Computed values

With DFT (PBEsol), we obtain for BeCl₄Mn (I4̄) a width W of the frontier d bands of 0.60 eV, a strongest hopping in the frontier d bands of 0.037 eV and a spread of the frontier d orbitals' levels of 0.40 eV.

Calculations on CsGaBr3 (R-3m) with rev-vdW-DF2 yield a density of 3.83 g/cm³.